FePt2Ni [P4/mmm, tetragonal]
functional: PET-OMat-S (machine-learned potential)
remark: without LO-TO splitting
maximum zone-center phonon frequency (no LO-TO splitting): 244 1/cm